Calculated properties

Task: estimate the HSE06 hybrid DFT result for substitutional boron on the magnesium site paired with substitutional gallium on the magnesium site in magnesium monoxide in Fm-3m (in its lowest form at each charge) (remark: not checked against measurements).
Answer: relaxation volume ΔV<sub>rel</sub> of the +2 charge state, Fermi energy at the valence band edge 2.9 Å^3, relaxation volume for q = +2, E<sub>F</sub> at the CBM 23.5 Å^3, lowest (most negative or least positive) strain derivative of the formation energy among defect orientations, (001) biaxial tension, charge state +2, Fermi level at the valence band maximum -47 meV/%, upper bound over defect orientations of the formation energy change per unit tensile biaxial strain in the (001) plane, charge +2, Fermi level at VBM -28 meV/%, rate of change of the formation energy with uniaxial-stress tensile strain along [110], q = +2, Fermi energy at the valence band edge, lowest value over orientations -43 meV/% and max ∂E<sub>form</sub>/∂ε for [110] uniaxial stress, tension positive, maximum taken over orientations, charge state q = +2, ε<sub>F</sub> = VBM 16 meV/%

Task: estimate the HSE06 hybrid DFT result for substitutional sulfur paired with the oxygen interstitial in diamond cubic elemental silicon (in its lowest form at each charge).
Answer: relaxation volume in charge state 0 4.0 Å^3, lowest (most negative or least positive) strain derivative of the formation energy among defect orientations, (001) biaxial tension, q = 0 -114 meV/%, biaxial strain coefficient of the defect formation energy ((001) plane, tensile positive), highest value over all orientations, charge state 0 136 meV/%, dE_f/dε for uniaxial stress ∥ [110] (ε > 0 in tension, q = 0, min. over orientations) -84 meV/% and dE_f/dε for uniaxial stress ∥ [110] (ε > 0 in tension, q = 0, max. over orientations) 109 meV/%

Task: estimate the DD-r2SCAN result for substitutional tin paired with the hydrogen interstitial in diamond (carbon) (in its lowest form at each charge).
Answer: relaxation volume ΔV<sub>rel</sub> of the +1 charge state, Fermi energy at the valence band edge 18.9 Å^3, relaxation volume for q = +1, E<sub>F</sub> at the CBM 19.7 Å^3, linear strain dependence of the formation energy under in-plane biaxial tension on (001), defect charge +1, Fermi level pinned at the valence band edge -987 meV/%, rate of change of the formation energy with uniaxial-stress tensile strain along [110], q = +1, Fermi energy at the valence band edge, lowest value over orientations -547 meV/% and max ∂E<sub>form</sub>/∂ε for [110] uniaxial stress, tension positive, maximum taken over orientations, charge state q = +1, ε<sub>F</sub> = VBM -430 meV/%

Task: estimate the HSE06 hybrid DFT result for the palladium interstitial in rutile germanium(IV) oxide in P4<sub>2</sub>/mnm (in the lowest form on its migration path) (remark: a rival form or path lies close; not checked against measurements).
Answer: relaxation volume in charge state 0 19.9 Å^3

Task: estimate the r2SCAN meta-GGA result for Ga on Zr's site next to a vacancy of O in monoclinic ZrO2 in P21/c (in its lowest form at each charge) (remark: not checked against measurements).
Answer: relaxation volume ΔV<sub>rel</sub> of the +2 charge state, Fermi energy at the valence band edge -4.2 Å^3 and relaxation volume for q = +2, E<sub>F</sub> at the CBM -4.0 Å^3

Q: What does DFT (PBEsol) give for interstitial Co in zinc-blende ZnS in F-43m (in the lowest form on its migration path) (remark: not checked against measurements)?
A: The relaxation volume ΔV<sub>rel</sub> of the +1 charge state, Fermi energy at the valence band edge is 6.8 Å^3 and the relaxation volume for q = +1, E<sub>F</sub> at the CBM is 15.6 Å^3.

Q: What does DD-r2SCAN give for substitutional boron on the aluminum site paired with substitutional hafnium on the aluminum site in wurtzite aluminium nitride in P6<sub>3</sub>mc (in its lowest form at each charge) (remark: not checked against measurements)?
A: The relaxation volume in charge state 0 is -1.4 Å^3, the strain derivative of the formation energy in charge state 0 under tensile biaxial strain in the (001) plane is -64 meV/%, the dE_f/dε for uniaxial stress ∥ [100] (ε > 0 in tension, q = 0, min. over orientations) is -53 meV/% and the dE_f/dε for uniaxial stress ∥ [100] (ε > 0 in tension, q = 0, max. over orientations) is -2 meV/%.

Q: What does DD-r2SCAN give for W on Cd's site in zinc-blende CdTe in F-43m (in its lowest form at each charge) (remark: not checked against measurements)?
A: The relaxation volume ΔV<sub>rel</sub> of the +1 charge state, Fermi energy at the valence band edge is -2.7 Å^3, the relaxation volume for q = +1, E<sub>F</sub> at the CBM is 10.7 Å^3, the linear strain dependence of the formation energy under in-plane biaxial tension on (001), defect charge +1, Fermi level pinned at the valence band edge is 5 meV/%, the rate of change of the formation energy with uniaxial-stress tensile strain along [110], q = +1, Fermi energy at the valence band edge, lowest value over orientations is -9 meV/% and the max ∂E<sub>form</sub>/∂ε for [110] uniaxial stress, tension positive, maximum taken over orientations, charge state q = +1, ε<sub>F</sub> = VBM is 14 meV/%.

Task: estimate the r2SCAN meta-GGA result for the carbon interstitial paired with a vacant aluminum site in Al<sub>5</sub>W in P6<sub>3</sub>22 (vacancy on the 2d Al site).
Answer: relaxation volume V<sub>rel</sub> calculated with a supercell of 216 lattice sites 3.2 Å^3, distance from the point-defect atom to the closest aluminum atom 1.96 Å and distance from the C defect atom to the center of the vacant site 1.90 Å

Q: What does DD-r2SCAN give for F on C's site next to vanadium (V, which isn't a vacancy) on Si's site in 4H-SiC in P63mc (in its lowest form at each charge) (remark: not checked against measurements)?
A: The relaxation volume ΔV<sub>rel</sub> of the +2 charge state, Fermi energy at the valence band edge is 8.0 Å^3, the relaxation volume for q = +2, E<sub>F</sub> at the CBM is 9.0 Å^3, the linear strain dependence of the formation energy under in-plane biaxial tension on (001), defect charge +2, Fermi level pinned at the valence band edge is -298 meV/%, the rate of change of the formation energy with uniaxial-stress tensile strain along [100], q = +2, Fermi energy at the valence band edge, lowest value over orientations is -121 meV/% and the max ∂E<sub>form</sub>/∂ε for [100] uniaxial stress, tension positive, maximum taken over orientations, charge state q = +2, ε<sub>F</sub> = VBM is -118 meV/%.

Q: What does DD-r2SCAN give for Zn on Cu's site next to a vacancy of O in Cu2O in Pn-3m (in its lowest form at each charge) (remark: not checked against measurements)?
A: The relaxation volume ΔV<sub>rel</sub> of the +1 charge state, Fermi energy at the valence band edge is -16.8 Å^3, the relaxation volume for q = +1, E<sub>F</sub> at the CBM is -13.5 Å^3, the linear strain dependence of the formation energy under in-plane biaxial tension on (001), defect charge +1, Fermi level pinned at the valence band edge is 33 meV/% and the strain derivative of the defect formation energy under uniaxial tension along [110], charge state +1, Fermi level at the VBM is 9 meV/%.

Task: estimate the r2SCAN meta-GGA result for substitutional titanium on the zinc site in cubic zinc monoselenide (in its lowest form at each charge) (remark: not checked against measurements).
Answer: relaxation volume ΔV<sub>rel</sub> of the +1 charge state, Fermi energy at the valence band edge 9.7 Å^3, relaxation volume for q = +1, E<sub>F</sub> at the CBM 20.2 Å^3, lowest (most negative or least positive) strain derivative of the formation energy among defect orientations, (001) biaxial tension, charge state +1, Fermi level at the valence band maximum -39 meV/%, upper bound over defect orientations of the formation energy change per unit tensile biaxial strain in the (001) plane, charge +1, Fermi level at VBM -20 meV/%, rate of change of the formation energy with uniaxial-stress tensile strain along [110], q = +1, Fermi energy at the valence band edge, lowest value over orientations -20 meV/% and max ∂E<sub>form</sub>/∂ε for [110] uniaxial stress, tension positive, maximum taken over orientations, charge state q = +1, ε<sub>F</sub> = VBM -10 meV/%

Task: estimate the DD-r2SCAN result for substitutional magnesium on the hafnium site paired with substitutional titanium on the hafnium site in ordered Hf<sub>0.5</sub>Zr<sub>0.5</sub>O<sub>2</sub> in Pc (an ordered alloy, in its lowest form at each charge) (remark: the pair may not be bound; not checked against measurements).
Answer: relaxation volume ΔV<sub>rel</sub> of the -3 charge state, Fermi energy at the valence band edge 3.0 Å^3 and relaxation volume for q = -3, E<sub>F</sub> at the CBM -3.5 Å^3

Task: estimate the HSE06 hybrid DFT result for substitutional strontium on the hafnium site paired with substitutional titanium on the hafnium site in monoclinic hafnium(IV) oxide (in its lowest form at each charge) (remark: the pair may not be bound; not checked against measurements).
Answer: relaxation volume ΔV<sub>rel</sub> of the -3 charge state, Fermi energy at the valence band edge 14.9 Å^3 and relaxation volume for q = -3, E<sub>F</sub> at the CBM 14.7 Å^3

Task: estimate the HSE06 hybrid DFT result for substitutional titanium on the boron site in c-boron monoarsenide (in its lowest form at each charge) (remark: not checked against measurements).
Answer: relaxation volume in charge state 0 20.9 Å^3, lowest (most negative or least positive) strain derivative of the formation energy among defect orientations, (001) biaxial tension, q = 0 -307 meV/%, biaxial strain coefficient of the defect formation energy ((001) plane, tensile positive), highest value over all orientations, charge state 0 -251 meV/%, dE_f/dε for uniaxial stress ∥ [110] (ε > 0 in tension, q = 0, min. over orientations) -151 meV/% and dE_f/dε for uniaxial stress ∥ [110] (ε > 0 in tension, q = 0, max. over orientations) -123 meV/%

Q: What does HSE06 hybrid DFT give for the indium interstitial in C-type scandium sesquioxide (in the lowest form on its migration path) (remark: a rival form or path lies close; not checked against measurements)?
A: The relaxation volume ΔV<sub>rel</sub> of the +3 charge state, Fermi energy at the valence band edge is 15.1 Å^3 and the relaxation volume for q = +3, E<sub>F</sub> at the CBM is 19.0 Å^3.